Computed values

decomposition of surface-bound MoOI2 to surface-bound MoOI and iodine adatom on Mo(321) by harmonic transition-state theory on r2SCAN+rVV10//rev-vdW-DF2 (remark: the same calculation in rev-vdW-DF2 missed its lab check on barriers) -> log10(k_rev/s⁻¹) at 300 °C, per site at unit coverages 8.7